Calculated properties

Formula, Symmetry, System, Method, Remark, Result
Cs2Ga3, I4/mmm, "(101) face, film thickness 17.3 Å", WC, -, computed VBM–CBM gap 0.00 eV
MgSc4AgZn2, R-3m, "mercury at the silver position, 14.3% Hg doping", HSE06, -, N(E) within ~0.4 eV of E_F 0.554 states/eV per atom
TiMn2O6, P-31m, "neutral vacancy on the manganese sublattice, 27-atom supercell, elemental reference states", r2SCAN, not the ground state, E_form 10.14 eV
CdAlBiTe, Cm, -, PBEsol, -, bulk modulus K 42 GPa
Ni3AuZn2, P4/mmm, "(101) face, film thickness 8.0 Å", SevenNet-0 (machine-learned potential), -, surface formation energy 1.57 J m⁻²
Y5C, R-3m, "neutral vacancy on the yttrium sublattice (site 3 of 3), 24-site supercell, μ_Y at the Y-rich limit", LDA, doubtful: it includes the strain energy of another functional's geometry, E_form 2.24 eV
Y4NbN5, I4, -, PBEsol, -, N(E) within ~0.2 eV of E_F 0.272 states/eV per atom; arithmetic mean of the Voigt and Reuss shear moduli 130.7 GPa; Young's modulus E in the Hill approximation 311.3 GPa; stiffness matrix element C11 405.1 GPa; stiffness matrix element C12 99.29 GPa; stiffness matrix element C13 73.91 GPa
Rh3InGaS2, R-3m, -, mBEEF, -, N(E) within ~0.4 eV of E_F 0.381 states/eV per atom
Ca3TaN3, Cmcm, "(001) face, film thickness 10.2 Å", N12, -, E_vac − E_CBM 2.16 eV
TaMoS2Te2, Pm, "neutral molybdenum self-interstitial, 24-site supercell", LDA, "doubtful: the cells may differ in a second way, such as a distortion that only some of them made, so their differences needn't come from the stated change", N(E) within ~0.4 eV of E_F 0.418 states/eV per atom
Sc3MoN4, P2/c, -, HSE03, -, N(E) within ~0.4 eV of E_F 0.134 states/eV per atom
BaCrO4, Pnma, "W substituting for Cr, 1 in 8", HSE06, doubtful: two programs disagree under PBEsol, substitution energy -2.24 eV
wurtzite zinc telluride, -, "iron at the zinc position, 12.5% Fe doping", PBEsol, -, net spin magnetisation per cell 4 Bohr magnetons; largest on-site spin moment 3.179 Bohr magnetons
Ti2RhCuAl8, P4/mmm, -, r2SCAN, -, unit-cell parameter a 4.152 Å; cell length c 12.40 Å
Ta6Fe7, R-3m, -, PBEsol+DMFT, -, largest screened d-shell local moment in the paramagnetic phase 0.839 Bohr magnetons; largest instantaneous d-electron local moment 1.976 Bohr magnetons; mass enhancement factor 1.849
SnGeSi2O8, P2/m, "neutral vacancy on the germanium sublattice, 48-site supercell", LDA, "doubtful: the moment doesn't fit the electron count, so bands are partly filled on this k-mesh", net spin magnetisation per cell 3.474 Bohr magnetons; largest on-site spin moment 0.572 Bohr magnetons
LaAgZn2, Fm-3m, -, SevenNet-l3i5 (machine-learned potential), -, ΔH_f -0.28 eV/atom
ordered CdS0.5Se0.5, R3m, "neutral antisite selenium on the sulfur sublattice (site 1 of 4), 48-atom supercell, elemental reference states", r2SCAN, -, E_form 0.10 eV
Nb3V2C2N3, P3m1, "zirconium at the niobium position (site 1 of 3), 1 out of 12", r2SCAN, -, N(E) within ~0.4 eV of E_F 0.524 states/eV per atom
Pt2ZnGa2, P4/mbm, "(100) surface, 3.5 Å film", r2SCAN, -, surface formation energy 1.47 J m⁻²
PtTe5, -, "film, in (100) orientation,, ca. 10 Å thick, outermost tellurium exchanged for selenium", r2SCAN, -, workfunction 5.45 eV
ZnRhF6, R-3, "(10-10) face, film thickness 5.8 Å", HSE06, doubtful: this k-mesh is coarse for a metal, E_vac − E_CBM 7.59 eV
B4PAsSb2, R3m, "(11-20) surface, 3.5 Å film", vdW-DF2, -, valence band maximum below the vacuum level 5.63 eV
TaFeTe2, P3m1, "isolated sheet, number of layers: 2", HSE06+D3(BJ), "doubtful: the cells may be in different spin or electronic states, so their differences needn't come from the stated change", N(E) within ~0.2 eV of E_F 0.138 states/eV per atom; spin polarisation near the Fermi level 61.27 %; largest on-site spin moment 2.282 Bohr magnetons